Formula  Space group  Functional  Average volume per atom [Å^3/atom]
Ni2RhZn4  I4/mmm  r2SCAN meta-GGA  13.6
MnPd11  Immm  r2SCAN meta-GGA  14.9
La2PdCuGe4  Amm2, #38  r2SCAN meta-GGA  20.6
Mg(O2)F2  C2/m, #12  r2SCAN+rVV10  13.0
BaSr6  P-1  r2SCAN meta-GGA  58.0
Y2InAl2  Cmmm  r2SCAN meta-GGA  23.1
Hf8In  I4/mmm, #139  r2SCAN meta-GGA  22.2
beta-Na2PO3F  -  r2SCAN meta-GGA  12.5
Na2ThGeSe4  P2/m, #10  r2SCAN+rVV10  25.7
Ca3Ag7Ga4  C2/m, #12  r2SCAN meta-GGA  20.2
Fe5Pt6Cu  Cmmm  r2SCAN meta-GGA  13.9
La3Ga4Ge4  P2/m, #10  r2SCAN meta-GGA  23.5
LaCrB4  Pbam, #55  r2SCAN meta-GGA  11.0
Li2LaPrO2Se2  P4mm, #99  r2SCAN meta-GGA  18.9
VBO4  P-1, #2  r2SCAN meta-GGA  11.8
Li2RhH4  I4/mmm, #139  r2SCAN meta-GGA  8.4
CuPtAsO6  P-31c  r2SCAN meta-GGA  10.1
Cu2NiSi  I-4m2, #119  r2SCAN meta-GGA  11.1
AgNi5Se8  F-43m, #216  r2SCAN meta-GGA  18.8
Pt2NbAl  P63/mmc, #194  r2SCAN meta-GGA  16.3
Ca2IrPtN  P4/mmm, #123  r2SCAN meta-GGA  18.6
La4SnAsS2  P2/m, #10  r2SCAN+rVV10  28.9
Rb2SrPbF6  Fm-3m  r2SCAN meta-GGA  21.6
Na5AgP2  P63/mmc, #194  r2SCAN meta-GGA  23.5